{"formula": "RhSi", "sg": "Pnma, No. 62", "case": "interstitial C diffusion, at the highest-energy saddle point for 3D diffusion, C coordinated by 2 Si and 2 Rh", "xc": "DFT (r2SCAN)", "remark": "rough, from a coarse k-mesh", "V_rel [Å³]": 11.1}
{"formula": "cubic Y2O3", "sg": "Ia-3", "case": "interstitial P, in the lowest form on its migration path", "xc": "DFT (PBEsol)", "remark": "a rival form or path lies close; not checked against measurements", "relaxation volume (charge state -1, electron reservoir at the VBM) [Å³]": 15.8, "relaxation volume at charge -1, Fermi level at the bottom of the conduction band [Å³]": 11.7}